Compound	Case	Method	Remark	Result
interstitial O atom close to the interface of amorphous SiO2 with single-layer MoS2	0.1 Å into the monolayer MoS2 from interface 1, bonded to 1 S at charge 0, bonded to 1 S at charge -2	HSE06+D3(BJ)	one site in one model; one charge is only metastable; includes a wider rearrangement of the stack; not converged with the cell's size; a charge may be bound only by the small cell; this method missed its lab check	transition level above valence band of monolayer MoS2 (-1/-2) 2.39 eV; transition level below conduction band of monolayer MoS2 (-1/-2) -0.27 eV; transition level above valence band of amorphous SiO2 (-1/-2) 5.09 eV; transition level below conduction band of amorphous SiO2 (-1/-2) 2.38 eV
vacant O site near the amorphous Al2O3/monolayer MoS2 interface	3-coordinated site (all Al) in amorphous Al2O3, 6.2 Å away from interface 1	HSE06+D3(BJ)	one site in one model; one charge is only metastable; a nearby site is lower; a lower state of another sort isn't counted; includes a wider rearrangement of the stack; not converged with the cell's size; a lower structure may be missing; this method missed its lab check	transition level above valence band of monolayer MoS2 (+2/+1) 3.35 eV; transition level below conduction band of monolayer MoS2 (+2/+1) -1.23 eV; transition level above valence band of amorphous Al2O3 (+2/+1) 4.17 eV; transition level below conduction band of amorphous Al2O3 (+2/+1) 1.27 eV; transition level above valence band of monolayer MoS2 (+2/0) 2.93 eV; transition level below conduction band of monolayer MoS2 (+2/0) -0.81 eV
interstitial O atom close to the interface of amorphous HfO2 with single-layer MoS2	0.2 Å into the monolayer MoS2 from interface 2, bonded to 1 Hf + 1 S at charge 0, bonded to 1 H + 2 Hf at charge -2	r2SCAN+rVV10	one site in one model; the defect moves or rebonds away from this site; its depth differs with its charge; the same calculation in HSE06 missed its lab check	transition level above valence band of monolayer MoS2 (0/-2) 1.45 eV